At the vdW-DF level, the LaCo2Ge (11-20) surface [R-3m, no. 166] (6.1 Å film) shows a density of states within about 0.2 eV of the Fermi energy of 0.770 states/eV per atom.
At the GGA-PBEsol level, the (001) surface of monoclinic GaAlO3 [C2/m] (22.2 Å film) shows a surface formation energy of 1.32 J/m2.
At the GGA-PBEsol level, SnSiC2 [P-4m2] shows an average volume per atom of 12.9 Å³ per atom.
According to DFT-LDA, the PdNiGaAs (010) surface [Pmn2_1, no. 31] (5.6 Å film) (remark: doubtful) has a density of states within about 0.2 eV of the Fermi energy of 0.474 states/eV per atom.
At the GGA-PBEsol level, the Pd3B (001) surface [Pnma, no. 62] (9.7 Å film) shows a computed band gap of 0.00 eV. In experiments on bulk Pd3B (Pnma), the band gap is 0 eV (metallic, no gap).
At the DFT-LDA level, a neutral O self-interstitial in alpha-PbO2 [Pbcn, no. 60] (24-atom cell) shows a computed HOMO-LUMO gap of 0.000 eV.
According to DFT-LDA, the (11-20) surface of TiMoC2 [R-3m] (6.1 Å film) (remark: doubtful: it includes the strain energy of another functional's geometry) has a surface formation energy of 3.40 J/m2.
According to GGA-PBEsol, the ZnSnTe3 (11-20) surface [R3m, no. 160] (8.4 Å film) has an electron affinity (EA) of 4.53 eV.